Compound, Case, Method, Remark, Result
Ir(acac)3* → Ir(acac)2* + acac* on H-precovered Ir(211) (5.5 H/nm²), "1.82 nm² cell, acac: acetylacetonate", rev-vdW-DF2, this method missed its lab check on clean surfaces' barriers; any barrier to entering the layer is left out; DFT didn't follow the whole path, ETS − E(gas-phase reactant) -0.74 eV
the reaction Sc(N(CH3)2)3* → Sc(N(CH3)2)2* + N(CH3)2* on Al/Sc-terminated Al3Sc(111) precovered with 3.4 N(CH3)2 per nm², 2.03 nm² cell, RPBE//rev-vdW-DF2, "the layer rearranges into a higher form than its reference, and a lower one may exist", "ETS − E(gas-phase reactant) 2.69 eV; ΔEa,app (covered − clean), with gas-phase reference states 2.96 eV"
dissociation of adsorbed NH3 into adsorbed NH2 and H on Ru(10-15) with 1.8 preadsorbed ethylbenzene molecules per nm², "1.69 nm² cell, PhEt: ethylbenzene", RPBE//rev-vdW-DF2, any barrier to entering the layer is left out, ETS − E(gas-phase reactant) 0.67 eV
the reaction SiH2I2* → SiHI2* + H* on Si-terminated C54-TiSi2(111) precovered with 3.7 N(CH3)2 per nm², 1.36 nm² cell, optB88-vdW//rev-vdW-DF2, the same calculation in rev-vdW-DF2 missed its lab check on clean surfaces' barriers, ETS − E(gas-phase reactant) 0.43 eV
elementary step SiCl4* → SiCl3* + Cl* on CoSi(100) (Co/Si termination) precovered with 1.9 cyclopentadienyl (Cp) per nm², lateral cell area: 1.56 nm², r2SCAN+rVV10//rev-vdW-DF2, the same calculation in rev-vdW-DF2 missed its lab check on clean surfaces' barriers; any barrier to entering the layer is left out; DFT didn't follow the whole path; the slab's lower magnetic state isn't used, ETS − E(gas-phase reactant) -0.35 eV
decomposition of surface-bound CH3OH to surface-bound CH3O and H on Mo(110) with 1.7 coadsorbed C6H6 per nm², lateral cell area: 1.75 nm², optB88-vdW//rev-vdW-DF2, the same calculation in rev-vdW-DF2 missed its lab check on clean surfaces' barriers; any barrier to entering the layer is left out, ETS − E(gas-phase reactant) -0.47 eV
the reaction SiH3N(CH3)2* → N(CH3)2* + SiH3* on Si-terminated CoSi2(111) precovered with 1.8 PF3 per nm², 1.12 nm² cell, rev-vdW-DF2, this method missed its lab check on clean surfaces' barriers; a lower path may have been missed; any barrier to entering the layer is left out, ETS − E(gas-phase reactant) -0.49 eV
reaction Ru(dmbd)(CO)3* → Ru(dmbd)(CO)2* + CO* on Al-terminated RuAl(100) precovered with 4.3 C2H5 per nm², "1.61 nm² cell, dmbd: 2,3-dimethylbutadiene", RPBE//rev-vdW-DF2, the saddle has no imaginary mode on a rigid slab, ETS − E(gas-phase reactant) 3.54 eV
HCOOH* → CHOH* + O* on acac-precovered Rh(211) (1.7 acac/nm²), "1.78 nm² cell, acac: acetylacetonate", optB88-vdW//rev-vdW-DF2, the same calculation in rev-vdW-DF2 missed its lab check on clean surfaces' barriers; any barrier to entering the layer is left out, ETS − E(gas-phase reactant) -0.02 eV
reaction Mo((CH3)3CN)2(N(CH3)2)2* → Mo((CH3)3CN)2(CH3NCH2)(N(CH3)2)* + H* on Si-terminated tetragonal MoSi2(112) precovered with 3.6 I per nm², lateral cell area: 1.65 nm², optB88-vdW//rev-vdW-DF2, the same calculation in rev-vdW-DF2 missed its lab check on clean surfaces' barriers; any barrier to entering the layer is left out, ETS − E(gas-phase reactant) -1.12 eV
the reaction Cu(P(CH3)3)(Cp)* → Cu(cyclo[CCHCHCHCH])(P(CH3)3)* + H* on Al-terminated θ-CuAl2(001) precovered with 6.0 C2H5 per nm², 1.83 nm² cell, optB88-vdW//rev-vdW-DF2, "the same calculation in rev-vdW-DF2 missed its lab check on clean surfaces' barriers; the barrier may be too high, as the path starts above the reactants' lowest state; the surface itself rearranges; the layer rearranges into a higher form than its reference, and a lower one may exist; the search may have missed a lower arrangement of the layer", ETS − E(gas-phase reactant) 2.28 eV
reaction SiH3CH3* → CH3* + SiH3* on Ni/Si-terminated NiSi(111) precovered with 1.9 Me-amd per nm², "1.54 nm² cell, Me-amd: N,N'-dimethylacetamidinate", RPBE//rev-vdW-DF2, "the barrier may be too high, as the path starts above the reactants' lowest state; the layer rearranges into a higher form than its reference, and a lower one may exist; the search may have missed a lower arrangement of the layer; only an estimate, as no saddle converged", ETS − E(gas-phase reactant) 1.90 eV